Q: What does r2SCAN meta-GGA give for amorphous indium tin zinc oxide (In:Sn:Zn = 1:1:1 in atomic ratio) with interstitial hydrogen (150-atom model no. 1) (remark: a learned potential made the glass; the activation energy is too high, to judge by measurements on In-Ga-Zn oxides)?
A: The long-range migration barrier from the deepest site (charge +1) is 1.58 eV.

Task: estimate the HSE06 (relaxed in HSE06) result for an O vacancy in amorphous In-Ga-Zn oxide (In:Ga:Zn = 2:1:2) (161-atom sample no. 1) (remark: a learned potential made the glass; not checked against measurements; corrected for the glass's own relaxation).
Answer: long-range migration barrier from the deepest site (charge +2) 1.59 eV

Task: estimate the r2SCAN meta-GGA result for vacant O site in amorphous In–Zn oxide (In:Zn = 1:2) (156-atom model no. 5) (remark: a learned potential made the glass; not checked against measurements; corrected for the glass's own relaxation).
Answer: long-range migration barrier from the deepest site (charge +2) 1.33 eV

Q: What does HSE06 hybrid DFT give for hydrogen interstitial defect in a-In-Sn-O, In/Sn = 5/1 (average of all samples) (remark: a learned potential made the glass; the activation energy is too high, to judge by measurements on In-Ga-Zn oxides)?
A: The long-range migration barrier from the deepest site (charge +1) is 1.41 eV.

Q: What does HISS give for interstitial H in amorphous In-Ga-Sn-Zn oxide (In:Ga:Sn:Zn = 2:1:1:2) (145-atom model no. 4) (remark: a learned potential made the glass; the activation energy is too high, to judge by measurements on In-Ga-Zn oxides)?
A: The long-range migration barrier from the deepest site (charge +1) is 1.51 eV.

Q: What does HSE06 (relaxed in HSE06) give for hydrogen interstitial defect in a-In-Sn-O, In/Sn = 9/1 (153-atom model no. 6) (remark: a learned potential made the glass; the activation energy is too high, to judge by measurements on In-Ga-Zn oxides)?
A: The long-range migration barrier from the deepest site (charge +1) is 1.48 eV.